Ba2Cu4Sb3As [P-4m2]
functional: r2SCAN
interband ε2 (0.5 eV): 50
interband ε2 (0.75 eV): 26
interband ε2 (1 eV): 11
interband ε2 (1.25 eV): 6.5
interband ε2 (1.5 eV): 5.5
interband ε2 (2 eV): 5.8

Sr3RuO6 [R-3]
functional: r2SCAN
electrons per atom (filled shells, Ru 4d): 5.4
band centre from the Fermi level (filled shells, Ru 4d): -4.73 eV
electrons per atom (filled shells, O 2p): 5.0
band centre from the Fermi level (filled shells, O 2p): -2.35 eV

V4GaSnN2 [P-6m2]
functional: r2SCAN
largest spin moment within a sphere: 1.09 μB
best other order less best altermagnet: -26 meV per magnetic atom

Ag2InF5 [Cmcm]
functional: r2SCAN
distance to the next valence band: 0.08 eV